DFT results

At the r²SCAN level, TiV3Ga2C2 (space group P3m1) shows a magnetic moment of 0.00 Bohr magnetons per atom. At the r²SCAN level, CaLu2O4 (space group Cmcm) shows a magnetic moment of 0.00 Bohr magnetons per atom. According to r2SCAN+U+rVV10, LiMo2O4 (space group Imma) has a magnetic moment of 0.00 Bohr magnetons per atom. According to r²SCAN, CdSnSb2 (space group I-42d) has a magnetic moment of 0.00 Bohr magnetons per atom. According to HSE06, SrMg2Bi2 (space group P-3m1) has a magnetic moment of 0.00 Bohr magnetons per atom. At the PBEsol level, Hf5Ge3 (space group P63/mcm) shows a magnetic moment of 0.00 Bohr magnetons per atom. At the r2SCAN+rVV10 level, P4S6 (space group P2_1/m) shows a magnetic moment of 0.00 Bohr magnetons per atom. According to r2SCAN+rVV10, BaGa (space group R-3m) has a magnetic moment of 0.00 Bohr magnetons per atom. At the HSE06 level, EuMoO4 (space group I4_1/a) (remark: the magnetic order is undecided) shows a magnetic moment of 1.17 Bohr magnetons per atom. According to r²SCAN, FeIr (space group P-6m2) has a magnetic moment of 0.00 Bohr magnetons per atom. According to r²SCAN, GaAl2P3 (space group Cc) has a magnetic moment of 0.00 Bohr magnetons per atom. According to r2SCAN+rVV10, BiNbO4 (space group Pnna) has a magnetic moment of 0.00 Bohr magnetons per atom. At the HSEsol level, Zn16Si16Sb31P (space group C2) shows a magnetic moment of 0.00 Bohr magnetons per atom. According to r²SCAN, Ca2Al2Te2S3 (space group P-3m1) has a magnetic moment of 0.00 Bohr magnetons per atom. According to r²SCAN, Y11MoF36 (space group P1) (remark: the magnetic order is undecided) has a magnetic moment of 0.06 Bohr magnetons per atom. According to r²SCAN, Y2TcAl3 (space group P6_3/mmc) has a magnetic moment of 0.00 Bohr magnetons per atom. At the r2SCAN+rVV10 level, Er5GaS4 (space group I4/m) (remark: 4f moments left out) shows a magnetic moment of 0.00 Bohr magnetons per atom. According to B3LYP, Ga3Al8BP12 (space group P1) has a magnetic moment of 0.00 Bohr magnetons per atom. At the r²SCAN level, Sr3NiZn2 (space group Pnma) shows a magnetic moment of 0.00 Bohr magnetons per atom. At the r²SCAN level, BaAgAs (space group P6_3/mmc) shows a magnetic moment of 0.00 Bohr magnetons per atom. According to r2SCAN+rVV10, In3AlSb4 (space group P-43m) has a magnetic moment of 0.00 Bohr magnetons per atom. At the r²SCAN level, Tm2InTe (space group Cmcm) (remark: 4f moments left out) shows a magnetic moment of 0.00 Bohr magnetons per atom. At the HSE06+D3 level, TlHgCl3 (space group Pnma) shows a magnetic moment of 0.00 Bohr magnetons per atom. According to r2SCAN+rVV10, TeSO4 (space group Cc) has a magnetic moment of 0.00 Bohr magnetons per atom.